Calculated properties

| Compound | Space group | Method | Magnetic moment per atom [μ_B/atom] |
|---|---|---|---|
| Li10Ni2Pt3Sb5 | C2 | DFT-r2SCAN | 0.00 |